Simulation summary

Calculations on YPt7P2 [I4/mmm] with r²SCAN yield an elastic constant (C11) of 254 GPa, an elastic constant (C12) of 193 GPa, an elastic constant (C13) of 174 GPa, an elastic constant (C33) of 258 GPa, an elastic constant (C44) of 48.6 GPa and an elastic constant (C66) of 72.6 GPa.
With r²SCAN, we obtain for monoclinic GaCa₂Si [No. 11] a plasma frequency of 2.58 eV, a rms Fermi velocity of 4.21 ×10⁵ m/s, a resistivity times mean free path of 32.9 ×10⁻¹⁶ Ω m², a lowest plasma frequency of 1.71 eV, a highest plasma frequency of 3.12 eV and a resistivity times mean free path along best axis of 24.7 ×10⁻¹⁶ Ω m².
Calculations on Rb3Cd2MnBr9 [P-3m1] with r²SCAN+U+rVV10 yield a formation energy of -1.46 eV per atom.
With r²SCAN, we obtain for rhombohedral Pd₂MgBa [No. 166] a resistivity times mean free path along worst axis of 34.1 ×10⁻¹⁶ Ω m².